Simulation summary

At the PBEsol level, AlFe14Sn (Cmmm, orthorhombic) (-2% biaxial strain parallel to (010)) shows a longest Al bond length in the first coordination shell of 2.850 Å and a strain component in the direction normal to (010) of 1.245 %.

According to r²SCAN, Ag2Al6MoNi (Amm2, orthorhombic) (-3% [100] uniaxial strain) has a longest Al bond length in the first coordination shell of 3.277 Å and a mean strain normal to the load axis of 1.043 %.